Simulation summary

| Crystal | Space group | System | Method | Remark | Result |
|---|---|---|---|---|---|
| Ge9Sn | #160 | - | PET-OMAD-S (machine-learned potential) | - | bulk modulus 59 GPa |
| In2SbCl | #187 | - | rev-vdW-DF2 | - | volume 32 Å³ per atom |
| W3MoS8 | #44 | -1% equibiaxial strain in (010) | LDA | doubtful | mean electron mass 0.47 electron masses |
| HfTi | #25 | - | PBEsol | - | density of states within about 0.2 eV of the Fermi level 0.898 states/eV per atom |
| IrCu2Al6 | P2/m | at 16 GPa | r²SCAN | - | lattice constant a 4.893 Å; lattice constant b 4.042 Å; lattice constant c 6.687 Å; density 6.057 g/cm³; mean distance to the nearest neighbour 2.411 Å; shortest distance from Al to its first shell of neighbours 2.374 Å |
| BaVSb2 | I4/mmm | - | PBEsol | - | density of states within about 0.2 eV of the Fermi level 0.702 states/eV per atom; largest spin moment on one atom 1.411 μB |
| L12 PtCo3 | - | at 10 gigapascals | SevenNet-l3i5 (machine-learned potential) | - | lowest optical phonon at the zone centre (negative if imaginary) 12.96 cm⁻¹ |
| Al2CuRu | #38 | -1% equibiaxial strain in (001) | PBEsol | - | longest distance from Cu to its first shell of neighbours 3.044 Å; strain normal to the (001) plane 1.257 % |